According to r2SCAN meta-GGA, Cu2 Nb1 Pd5 [I4/mmm, no. 139] has a shear modulus of 73.9 GPa, an E of 196 GPa, a Poisson ratio (ν) of 0.33, a density of 10.9 g/cm3, a bulk modulus B of 190 GPa and an elastic anisotropy index Aᵁ of 0.79. At the r2SCAN meta-GGA level, Au2 Ca2 In3 Zn1 [Cm, no. 8] shows a shear modulus of 33.1 GPa, an E of 85.1 GPa, a Poisson ratio (ν) of 0.29, a density of 8.13 g/cm3, a bulk modulus B of 66.2 GPa and an elastic anisotropy index Aᵁ of 0.44. At the r2SCAN meta-GGA level, TaV2Pt [Ama2] shows a shear modulus of 113 GPa, an E of 288 GPa, a Poisson ratio (ν) of 0.28, a density of 13.2 g/cm3, a bulk modulus B of 218 GPa and an elastic anisotropy index Aᵁ of 0.34. According to r2SCAN meta-GGA, As1 Ni6 Si1 [P4/mmm, no. 123] has a shear modulus of 95.1 GPa, an E of 250 GPa, a Poisson ratio (ν) of 0.31, a density of 8.76 g/cm3, a bulk modulus B of 221 GPa and an elastic anisotropy index Aᵁ of 0.12. At the r2SCAN meta-GGA level, La3MgZn2 [P4/mmm] shows a shear modulus of 22.3 GPa, an E of 56.9 GPa, a Poisson ratio (ν) of 0.28, a density of 5.64 g/cm3, a bulk modulus B of 42.4 GPa and an elastic anisotropy index Aᵁ of 1.7. According to r2SCAN meta-GGA, Rh2 Sr3 Zn1 [R-3c, no. 167] has a shear modulus of 20.9 GPa, an E of 54.5 GPa, a Poisson ratio (ν) of 0.31, a density of 5.34 g/cm3, a bulk modulus B of 45.5 GPa and an elastic anisotropy index Aᵁ of 0.65. At the r2SCAN meta-GGA level, Ir2 O7 Sc2 [Fd-3m, no. 227] shows a shear modulus of 98.8 GPa, an E of 259 GPa, a Poisson ratio (ν) of 0.31, a density of 8.14 g/cm3, a bulk modulus B of 228 GPa and an elastic anisotropy index Aᵁ of 0.14. According to r2SCAN meta-GGA, Ba1 O2 Se2 Sr1 Zn2 [P3m1, no. 156] has a shear modulus of 27.6 GPa, an E of 71.6 GPa, a Poisson ratio (ν) of 0.30, a density of 5.19 g/cm3, a bulk modulus B of 58.0 GPa and an elastic anisotropy index Aᵁ of 0.08.